Computed values

| compound | space group | system | theory | remark | result |
|---|---|---|---|---|---|
| Ni6InSn | P4/mmm | neutral Ni vacancy (next to 4 In and 8 Ni), 32-atom cell | DFT (PBEsol) | doubtful | total magnetic moment per cell 2.009 μB |
| Ga5Al2As5Sb2 | Cm | neutral Sb-site vacancy (VSb) (next to 4 Ga), calculated in a cell of 42 atoms | DFT (PBEsol) | doubtful | total magnetic moment per cell 0.499 μB; largest on-site spin moment 0.047 μB |
| strontium tantalum oxide SrTa4O11 | P6322 | Na dopant on a Ta site (NaTa) (site 1 of 2), 1 in every 8 substituted | DFT (r2SCAN) | - | total magnetic moment per cell 4 μB; largest on-site spin moment 0.537 μB |
| rock-salt PbTe | - | Er-for-Pb substitution, 1/16 substitution | DFT (r2SCAN) | doubtful: the cell isn't fully relaxed | total magnetic moment per cell 2.629 μB; largest on-site spin moment 2.568 μB |